Simulation summary

formula  symmetry  system  method  B0 [GPa]  measured
Ga3VO7  R3m  -  DFT (r2SCAN)  153  -
K2CaBr4  Pbam  -  DFT (r2SCAN)  17  -
Nd₃Ni₂Sn₇  Cmmm, no. 65  -  DFT (r2SCAN)  78  -
MgCdS2  P-4m2  -  r²SCAN+rVV10  62  -
In2O3  Pbcn  -  r²SCAN+rVV10  188  In2O3 (cubic, Ia-3): bulk modulus 178.9 GPa
YRhTe  F-43m, no. 216  -  DFT (r2SCAN)  106  -
K2AlH5  P4/mmm  -  DFT (r2SCAN)  22  -
ordered Hf₀.₂₅Ti₀.₇₅C  Pm-3m, no. 221  -  DFT (r2SCAN)  253  -
HgInAsSe  P-4m2, no. 115  -  r²SCAN+rVV10  54  -
NiAs-type IrSn  P63/mmc  -  DFT (r2SCAN)  173  -
Er₆MnBi₂  P-62m, no. 189  -  DFT (r2SCAN)  58  -
Cr₅GeB₂  I4/mcm, no. 140  -  DFT-PBEsol  260  -
Cu₂CdBr₄  I-42m, no. 121  -  r²SCAN+rVV10  26  -
post-spinel NaMn₂O₄  -  -  r²SCAN+U  119  -
Y₁₂MgCo₅  Immm, no. 71  -  DFT (r2SCAN)  51  -
HfSi  Cmcm, no. 63  non-spin-polarized  DFT (r2SCAN)  161  -